{"compound": "La2PdAu3Zn4", "space_group": "P-4m2", "method": "r²SCAN", "CIELAB lightness L*": 81, "CIE 1976 a* coordinate": 0.00, "CIE 1976 b* coordinate": 1, "C* value in CIELAB color space": 1}